Simulation summary

We ran PBEsol on HSE06 geometries on Nb on Zr's site next to interstitial H in monoclinic ZrO2 in P21/c (charge +1, spin 1/2, about C1 symmetry, nucleus: Zr with 7 O at 2.05 to 2.28 Å, 3.43 Å from the atom with the most spin) (remark: hardly checked against measurements for such a metal; the isotropic part is numerically unsure by about 3 MHz; the isotropic part lacks core polarization) and found that its isotropic ⁹¹Zr hyperfine coupling a is -4.87 MHz. When the complex formed by yttrium incorporated on the zirconium sublattice and fluorine incorporated on the oxygen sublattice in HZO (HfZrO4) in No. 7 (polar orthorhombic phase, Hf and Zr in alternate (001) planes, charge -1, spin 1/2, on the O site with 1 Hf and 2 Zr at a mean 2.11 Å, about C1 symmetry, nucleus: Zr with 6 O at 2.11 to 2.40 Å and 1 F at 2.19 Å, with the most spin) is calculated with r2SCAN on HSE06 geometries (remark: hardly checked against measurements for such a metal; this charge is never the stable one; much of the isotropic part may be the PAW potential's error; the isotropic part is numerically unsure by about 3 MHz; the orbital term is left out, and may be large; the isotropic part lacks core polarization; in a test radical the isotropic part was over 25% off the all-electron value), the isotropic ⁹¹Zr hyperfine coupling a is 74.6 MHz.